formula  space group  method  result
IrCo  P4/mmm  r²SCAN  total magnetic moment per atom 0.00 Bohr magnetons per atom
AlCaRbF6  F-43m  r²SCAN+rVV10  ΔHf -3.85 eV per atom